r2SCAN meta-GGA gives H at an interstitial site in amorphous In-Ga-Zn oxide (In:Ga:Zn = 2:2:1 at. ratio) (defect charge -1, H bridging two In at 1.87 and 2.03 Å, H to nearest O 2.55 Å) (remark: a learned potential made the glass; this method's wavenumbers just missed their lab check) a highest hydrogen mode frequency, harmonic of 1449 cm^-1 and a Bader charge on H of -0.47 e.

r2SCAN meta-GGA predicts that Rh-site W at the [1-10] symmetric tilt Σ3 (111) grain boundary in CsCl-type RhAl (solute on the roomiest Rh site, 0.61 nm² of boundary per solute atom) (remark: not checked against measurements) has a segregation energy relative to a substitutional site in bulk RhAl (negative = favorable segregation) of -0.85 eV.

HISS predicts that an O vacancy with added F near the interface of amorphous SiO2 on amorphous InGaZnO4 (6.4 Å into the amorphous InGaZnO4 from interface 1) (remark: one site in one model; a nearby site is lower; a lower state of another sort isn't counted; a lower structure may be missing; not checked against measurements) has a passivation reaction energy referenced to F2 molecules, with the Fermi level at mid-gap of amorphous InGaZnO4 (negative = exothermic) of -3.57 eV and a passivation reaction energy with HF as source and 1/2 H2 as by-product, E_F at mid-gap of amorphous InGaZnO4 (negative if exothermic) of -0.53 eV.

rev-vdW-DF2 predicts that the reaction HN(CH3)2* → N(CH3)2* + H* on Si-terminated PtSi(011) (axes b < a < c) has a d(N–H) at the transition state for the bond being cleaved of 1.51 Å, a rigid-slab imaginary frequency at the first-order saddle point, given as a positive number of 1290 cm^-1, a Q_ads^TS (Bader, net) of -0.51 e and a zero-point energy correction to the forward activation energy of -0.22 eV.

one-shot HSE06 on r2SCAN+rVV10 orbitals and geometries gives a free-standing (100) film of 8 cation layers cut from tetragonal (P42/nmc) HfO2 (indexed on a 3.6 × 3.6 × 5.2 Å cell, with 3 × (O replaced by NH) on each face per 37 Å² cell) (remark: this method missed its lab check; it may have no barrier to the lower form; sensitive to the arrangement of H; only metastable; the k-mesh can miss a band edge) an ionisation energy from the bulk band edge (mean of both faces) of 6.15 eV.

ωB97M-V/SMD//B3LYP-D4 predicts that the second transition state in the aqueous cleavage of the Si-O bond of Si(OH)2F-OSiH3 (a cluster model of SiO2) by HF2⁻ with NH4⁺ (3 further explicit waters, etchant at 1 mol/L, its parts already together, associative path; at this point: Si-O breaks and H transfer) has a Wiberg bond order (WBO) of the silicon–oxygen bond to the leaving group of 0.25, a q_IAO(central Si) of 1.98 e and a net atomic charge of the leaving O from IAO population analysis of -0.88 e.

optB88-vdW//r2SCAN+rVV10 predicts that the reaction Mo(CO)6 → Mo(CO)5* + CO at a full inhibitor layer of HCOOH (bound by HCOOH + NH2* → CHO2* + NH3; 4.3 per nm²), less one molecule per cell, on amorphous Si3N4 with 4.3 NH2 and 4.3 NH per nm² (1.16 nm² cell) (remark: not checked against measurements; its edge-sharing tetrahedra may be unusually reactive; one patch of a glass that a learned potential made; the slab has a lower form) has a ΔE_TS (vs. separated reactants) of 0.53 eV, an energy barrier with respect to the adsorbed state of 1.30 eV, a TS energy on the inhibited surface relative to that on the uninhibited surface, each at its best site of 0.10 eV, an E(adsorbed products) − E(separated reactants) of -0.16 eV and a reaction energy including product desorption, relative to the separated reactants of 0.16 eV.

HSE06 hybrid DFT gives O interstitial in amorphous InGaZnO4 (cooling rate 270 K/ps) (at a site where it rests at charge 0 as a peroxide ion, with O bonded to Ga at 1.90 Å, Ga at 2.04 Å, and O bonded to In at 2.31 Å, Zn at 2.31 Å, In at 2.63 Å) (remark: a learned potential made the glass; not checked against measurements, and a related check on crystals missed; a single hole may be bound too weakly; one site in one model) a (0/-) level's depth below the conduction band minimum of 0.34 eV, a (-/2-) level's depth below the conduction band minimum of 1.51 eV, a (0/-) level relative to the valence band maximum of 2.10 eV and a (-/2-) level relative to the valence band maximum of 0.93 eV.